Simulation summary

When TaV₂AuN (space group P4/mmm) is calculated with r²SCAN, the calculated bandgap energy is 0.00 eV.

When C2H5N9Te (space group P21/c) is calculated with r²SCAN+rVV10, the calculated bandgap energy is 2.81 eV.

When Ca2IrPdP2 (space group Pmc21) is calculated with HSE06, the calculated bandgap energy is 0.00 eV.

When Tb₂ZrS₅ (space group Pnma) is calculated with HSE06 (remark: 4f levels left out), the calculated bandgap energy is 1.97 eV.

When CsTi2OTe2 (space group P4/mmm) is calculated with r²SCAN+rVV10, the calculated bandgap energy is 0.00 eV.

We ran r²SCAN+rVV10 on Ba₂NpSbS₆ (space group P4/mmm) and found that its calculated bandgap energy is 0.00 eV.

When NiPdAu₂ (space group P4/mmm) is calculated with r²SCAN, the calculated bandgap energy is 0.00 eV.

When Pr2TiO5 (space group Pnma) is calculated with HSE06 (remark: 4f levels left out), the calculated bandgap energy is 5.16 eV.

We ran r²SCAN+U on BaLaCoNbO₆ (space group P1) and found that its calculated bandgap energy is 2.84 eV.

When NiMnSnTe₃ (space group Cmcm) is calculated with HSE06, the calculated bandgap energy is 0.00 eV.

When NbMnRuRh (space group F4̄3m) is calculated with r²SCAN, the calculated bandgap energy is 0.00 eV.

When SrHfS3 (space group C2/m) is calculated with HSE06, the calculated bandgap energy is 1.93 eV.